Computed values

crystal  system  method  remark  thermochemical threshold energy at 0 K [eV]
gas-phase dissociative ionization e⁻ + Ga(vinyl)2 → Ga(vinyl)⁺ + C2H3 + 2 e⁻  -  r2SCAN-D4//ωB97X-D3(BJ)  not checked against measurements  9.51
the gas-phase ion-pair formation e⁻ + ClF → Cl⁺ + F⁻ + e⁻  -  CCSD(T)//ωB97X-D3(BJ)  not checked against measurements  12.09
gas-phase electron-impact dissociative ionization SiFClBr + e⁻ → Cl⁺ + SiFBr + 2e⁻  -  r2SCAN-D4//ωB97X-D3(BJ)  not checked against measurements  16.12
e + WCl₂Br₃ → Br + WCl₂Br₂+ + 2e (dissociative ionization, gas phase)  -  B2GP-PLYP-D3(BJ)//ωB97X-D3(BJ)  not checked against measurements  10.06
e + SbO₂Cl → O + SbOCl+ + 2e (dissociative ionization, gas phase)  -  B2GP-PLYP-D3(BJ)//ωB97X-D3(BJ)  not checked against measurements  12.27
gas-phase dissociative ionization e⁻ + TaMeCl → TaCl⁺ + CH3 + 2 e⁻  -  PBE0-D3(BJ)//ωB97X-D3(BJ)  not checked against measurements; a ground state's spin is unsure  10.47
gas-phase dissociative electron attachment e⁻ + NbO(OMe)3 → Nb(OMe)3⁻ + O  -  r2SCAN-D4//ωB97X-D3(BJ)  not checked against measurements  7.81
e + SiI₃ → I + SiI₂+ + 2e (dissociative ionization, gas phase)  -  ωB97M-V//ωB97X-D3(BJ)  not checked against measurements  10.14
the gas-phase dissociative ionization e⁻ + SiF(NMe2)2 → SiF(NMe2)⁺ + NMe2 + 2 e⁻  -  PBE0-D3(BJ)//ωB97X-D3(BJ)  not checked against measurements  10.68
gas-phase dissociative electron attachment e⁻ + Se(OMe) → Se⁻ + OCH3  -  B2GP-PLYP-D3(BJ)//ωB97X-D3(BJ)  not checked against measurements  0.43
gas-phase dissociative ionization e⁻ + ZnMe(SMe) → ZnMe + SMe⁺ + 2 e⁻  -  B2GP-PLYP-D3(BJ)//ωB97X-D3(BJ)  not checked against measurements  12.48
the gas-phase dissociative electron attachment e⁻ + TeHMe → TeMe + H⁻  -  CCSD(T)//ωB97X-D3(BJ)  not checked against measurements  1.96
gas-phase dissociative ionization e⁻ + GeMe2(tBu) → GeMe2 + tBu⁺ + 2 e⁻  -  PBE0-D3(BJ)//ωB97X-D3(BJ)  not checked against measurements; a structure keeps a stray imaginary mode  8.43
the gas-phase ion-pair formation e⁻ + BMe2(PH3) → BMe(PH3)⁺ (rearranged) + CH3⁻ + e⁻  -  ωB97M-V//ωB97X-D3(BJ)  not checked against measurements; a structure keeps a stray imaginary mode  9.58
the gas-phase dissociative electron attachment e⁻ + AlMe2(dmp) → AlMe(dmp)⁻ + CH3  dmp: 3-dimethylaminopropyl  B2GP-PLYP-D3(BJ)//ωB97X-D3(BJ)  not checked against measurements  3.47
dissociative attachment process e + CoBr(CO)₂ → Br⁻ + Co(CO)₂ in the gas phase  -  B2GP-PLYP-D3(BJ)//ωB97X-D3(BJ)  not checked against measurements; the double hybrid and the other functionals disagree; spin-contaminated  -0.77